First-principles data

We ran HSE06 hybrid DFT on BaWTeO5F2 [P21/c, monoclinic] and found that its clamped-ion dielectric permittivity ε(∞) is 3.45, its optical index n is 1.86, its birefringence is 0.246, its reflectance R (hν < Eg) is 0.090 and its optical polarizability is 16.4 Å³ per formula unit.

We ran r2SCAN meta-GGA on NaPr(SeO4)2 [P-1, triclinic] and found that its clamped-ion dielectric permittivity ε(∞) is 2.93, its lattice contribution to the permittivity ε_latt is 5.46, its optical index n is 1.71, its birefringence is 0.063, its reflectance R (hν < Eg) is 0.069 and its optical polarizability is 16.0 Å³ per formula unit.

We ran HSE06 hybrid DFT on SrAg6F8 [R-3] and found that its clamped-ion dielectric permittivity ε(∞) is 3.01, its optical index n is 1.74, its birefringence is 0.003, its reflectance R (hν < Eg) is 0.072 and its optical polarizability is 22.5 Å³ per formula unit.

When MgNiCoF6 [P-31c] is calculated with r2SCAN+U and HSE06, the clamped-ion dielectric permittivity ε(∞) is 2.29, the lattice contribution to the permittivity ε_latt is 3.10, the optical index n is 1.51, the birefringence is 0.024, the reflectance R (hν < Eg) is 0.042 and the optical polarizability is 7.10 Å³ per formula unit.

We ran PBEsol+U on Y5Ir2O12 [C2/m, monoclinic] (remark: has imaginary modes) and found that its clamped-ion dielectric permittivity ε(∞) is 21.8, its optical index n is 4.66, its birefringence is 5.044, its reflectance R (hν < Eg) is 0.419, its optical polarizability is 51.6 Å³ per formula unit and its highest polar longitudinal optical phonon frequency is 683 cm^-1.

We ran HSE06 hybrid DFT on Ba3Tm4O9 [R32, rhombohedral] and found that its clamped-ion dielectric permittivity ε(∞) is 3.70, its optical index n is 1.92, its birefringence is 0.028, its reflectance R (hν < Eg) is 0.100 and its optical polarizability is 29.5 Å³ per formula unit.

We ran r2SCAN meta-GGA on ZnIn2SnO6 [R3, rhombohedral] and found that its clamped-ion dielectric permittivity ε(∞) is 4.37, its lattice contribution to the permittivity ε_latt is 8.97, its optical index n is 2.09, its birefringence is 0.051, its reflectance R (hν < Eg) is 0.124 and its optical polarizability is 15.2 Å³ per formula unit.

When Sr2MgAs2 [Cmc21, orthorhombic] is calculated with r2SCAN and r2SCAN+rVV10, the clamped-ion dielectric permittivity ε(∞) is 7.43, the lattice contribution to the permittivity ε_latt is 6.33, the optical index n is 2.73, the birefringence is 0.046, the reflectance R (hν < Eg) is 0.215 and the optical polarizability is 23.2 Å³ per formula unit.